With r2SCAN meta-GGA, we obtain for W2Re2S7Se (space group P3m1) (remark: doubtful: it includes the strain energy of another functional's geometry) an energy of formation of -0.58 eV per atom.

Calculations on InNa2I3 (space group Immm, no. 71) with r2SCAN meta-GGA yield a mean electronic relative permittivity of 4.295 and a long-wavelength refractive index (mean over directions) of 2.072.